{"formula": "InAlB2N4", "sg": "Pmm2, orthorhombic", "xc": "DFT (r2SCAN)", "volume [Å³ per atom]": 9.0}